## bare W(110), reaction LaCp3 → C15H14La* + H* (by C-H scission; LaCp3 = tris(cyclopentadienyl)lanthanum), 1.13 nm² cell, gas at 10 Pa
transition-state theory on r²SCAN+rVV10 results
remark: this method missed its lab check on sticking probabilities; crowded by its periodic images; the adsorbed molecule has a nearly broken bond
Arrhenius activation energy of the reaction from the adsorbed state (250 °C): 0.07 eV
log10 of the prefactor of the reaction from the adsorbed state in s⁻¹ (250 °C): 13.0
log10 of the rate constant of the reaction from the adsorbed state in s⁻¹ (250 °C): 12.4

## amorphous SiO2 with 4.1 OH per nm², reaction C4H12NSi* + H2O → C4H13NOSi + H* at a full inhibitor layer of bis(dimethylamino)dimethylsilane (bound by SiMe2(NMe2)2 + H* → SiC4H12N* + C2H7N; 2.1 per nm²), 1.45 nm² cell, gas at 10 Pa
transition-state theory on optB88-vdW//r²SCAN+rVV10 results
remark: r2SCAN+rVV10 missed its lab check on layers' densities and losses; one patch of a glass that a learned potential made; the slab has a lower form
Arrhenius activation energy of the reaction from the adsorbed state (250 °C): 1.57 eV
log10 of the rate constant of the reaction from the adsorbed state in s⁻¹ (250 °C): -2.8
log10 of the reverse rate constant in s⁻¹ (250 °C): 1.2
log10 of the rate constant of desorption of the gaseous product in s⁻¹ (250 °C): 11.5
log10 of the reaction probability per collision (250 °C): -14.1